With r²SCAN+U, we obtain for Fe2Na3O5 in P2_1 an atomic volume of 14.0 Å3/atom. With r2SCAN meta-GGA, we obtain for Al6LaNi3 in P6/mmm (no spin) an atomic volume of 15.5 Å3/atom. Calculations on AsCsCu2O4 in I4/mcm with HSE06 hybrid DFT yield a calculated band gap of 3.14 eV. With r2SCAN meta-GGA, we obtain for N2NaU in P6_3/mmc a calculated minimum vertical gap between the valence and conduction bands of 0.86 eV.